Formula	Symmetry	Method	Result
LaTa2O5N	Pnma, no. 62	r2SCAN	net moment 0.00 μB per atom
Co3NiPt4	P4mm, no. 99	r2SCAN	shear modulus 95 GPa; Young's modulus 252 GPa